Calculated properties

Al4 Co4 Rh2 Ru2 Ta1 Ti3 (Fmm2, No. 42); DFT (PBEsol); mean distance from Ta to its 8 nearest neighbours 2.583 Å